DFT results

α-cristobalite SiO2(101) with 4.9 Q³ silanols/nm², surface O atom (bonded to Si, and to Hf of the adsorbate; 0.3 Å below the adsorbate-free surface's top heavy atom) beside the adsorbed product of the step O-HfCl3* + NH3 → O-HfCl2(NH2)* + HCl (earlier: HfCl4 binds at O-H and loses Cl as HCl), coverage 0.61 per nm² by PBEsol ΔSCF on r2SCAN+rVV10 geometries (remark: its lab check passed, but had no case like this; the product may have lower forms) → core-level O 1s binding energy (from the vacuum level of the adsorbate-free surface, calibrated to one measured line) 537.19 eV, core-level O 1s binding-energy shift (relative to the substrate's own line) -0.75 eV